DFT results

Calculations on a C substitutional on Bi in Al2BiSb [I-42d, No. 122] (Δμ at the growth limit of lowest defect ΔH_f) with r²SCAN+rVV10 with HSE06 band edges yield a formation energy with Fermi level at valence band top (charge 0) of 2.25 eV and a formation energy with Fermi level at valence band top (charge -1) of 2.28 eV.

With r²SCAN with HSE06 band edges, we obtain for a Ti vacancy in titanium(IV) oxide(B) (Wyckoff position 4i (0.19, 0, 0.78), at the chemical potential limit that most favours the defect) a formation energy with Fermi level at valence band top (charge -4) of 13.88 eV.